Computed values

| Crystal | Symmetry | System | Theory | Result |
|---|---|---|---|---|
| Y$_2$Se$_2$Te | P$\bar{3}$m1, trigonal | keeping the Y$_2$S$_2$Te lattice | r²SCAN | computed E$_g$^dir 1.816 eV |
| ZnCd$_3$S$_2$Se$_2$ | R3m, rhombohedral | - | MS-PBEl | computed E$_g$^dir 1.117 eV |
| In$_2$ScYN$_4$ | R$\bar{3}$m, rhombohedral | under an applied pressure of 5 GPa | GW (G₀W₀@r²SCAN) | computed E$_g$^dir 3.106 eV |
| Si$_2$Ge$_3$ | R$\bar{3}$m, rhombohedral | - | HISS | computed E$_g$^dir 1.629 eV |
| Pb$_3$Cd$_2$S$_3$Se$_2$ | Imm2, orthorhombic | - | HSE | computed E$_g$^dir 1.617 eV; directional harmonic mean hole mass ⟨1/m$_h$*⟩⁻¹ 1.616 m_0 |
| Ru$_2$ZrSi | Fm$\bar{3}$m, cubic | uniaxial ε_[001] = -3%, ε$_⊥$ = 0 | LC-ωPBE | computed E$_g$^dir 4.899 eV |
| SnBeLi$_2$Se$_4$ | I$\bar{4}$, tetragonal | - | r²SCAN+D3(BJ) | computed E$_g$^dir 2.322 eV |
| Y2Te3 | R-3c | - | HSE | computed E$_g$^dir 2.038 eV |